| formula | system | method | remark | final-state (screening) contribution to the Zn 2p3/2 binding energy shift from the substrate line [eV] |
|---|---|---|---|---|
| fluorinated wurtzite ZnO(0001), with 5.6 bridging F per nm² | surface Zn atom (bonded to 3 O and 2 F; 1.1 Å below the surface's top heavy atom; one of 6 alike) | r2SCAN ΔSCF on r2SCAN+rVV10 geometries | its lab check passed, but had no case like this; the slab has an unscreened polarization field | 0.53 |